Within BEEF-vdW, Ca6O5F [No. 12] is found to have an electronic DOS in a window of about ±0.4 eV centered on the Fermi energy of 0.202 states/eV per atom.
The (001) face of InAl8 [No. 139] (film thickness 8.0 Å) was studied in r²SCAN+SOC, where its γ_surf equals 0.9 J m-2.